DFT results

ordered In0.5Al0.5P0.5As0.5(010) surface (space group Cm, no. 8), 10.2 Å thick by GGA-PBEsol => electron affinity 4.40 eV
Nb2VW (space group Fm-3m), (110) surface, 6.7 Å film by r²SCAN => density of states within about 0.2 eV of the Fermi level 1.212 states/eV per atom
InGa4As5 (space group Cm), (010) surface, 4.1 Å film by r2SCAN+D3(BJ) (remark: doubtful: it includes the strain energy of another functional's geometry) => surface energy 0.65 J/m2
Mg3SSe2 (space group Cc, no. 9) by MACE-MPA-0 (machine-learned potential) => lowest optical phonon at the zone centre (negative if imaginary) 61.77 cm⁻¹
AlCuSe2(101) surface (space group P42/m, no. 84), 8.3 Å thick by HSE12 (remark: doubtful: it includes the strain energy of another functional's geometry) => surface energy 0.38 J/m2
Ca3Ge2In3Rh(10-10) surface (space group P-62m, no. 189), 12.7 Å thick by r2SCAN+D3(BJ) => work function 3.14 eV
CGeSi2 (space group Pmm2, no. 25) by LDA => density of states within about 0.4 eV of the Fermi level 0.117 states/eV per atom
S4ScY4 (space group I4/m, no. 87) by r²SCAN => lattice constant a 8.515 Å, lattice constant c 5.488 Å
Al8Mo2Ti (space group Cm, no. 8), Mg incorporated on the Ti sublattice, substituted fraction x = 1/5 by GGA-PBEsol => density of states within about 0.4 eV of the Fermi level 0.417 states/eV per atom
ordered In0.25Ga0.75P0.75Sb0.25 (space group Pm, no. 6), neutral Ga-on-In antisite, 32-atom cell, μi = μi(pure element) by GGA-PBEsol => formation energy -0.47 eV
SeTe2Y3(100) surface (space group I4/mmm, no. 139), 8.4 Å thick by r2SCAN+SOC (remark: doubtful: it includes the strain energy of another functional's geometry) => surface energy 0.79 J/m2
Au2Ta3 (space group I4/mmm, no. 139) by AM05 => density of states within about 0.4 eV of the Fermi level 0.591 states/eV per atom
AuBaO2(10-10) surface (space group R-3m, no. 166), 10.9 Å thick by GGA-PBEsol => surface energy 0.58 J/m2
In5AlNP5 (space group P1), O substituting for N, 1 in 4 by r²SCAN => lattice constant a 4.059 Å, lattice constant b 6.960 Å, lattice constant c 10.63 Å, mean distance from the doped site to its 4 nearest neighbours 2.482 Å, change in volume per atom 1.025 %
Mg9Si5 (space group P63/m), Ni substituting for Mg (11-fold site), 1 in 18 by LDA (remark: doubtful: it includes the strain energy of another functional's geometry) => substitution energy 0.94 eV
InGa2Al2B3P8 (space group P2) by GGA-PBEsol => volume 17.2 Å³/atom